At the DFT (r2SCAN) level, HfTaAlC (P63mc) (remark: doubtful) shows an E_rel (reference: P-3m1 ordering, 0% unlike pairs) of -32.47 meV per atom.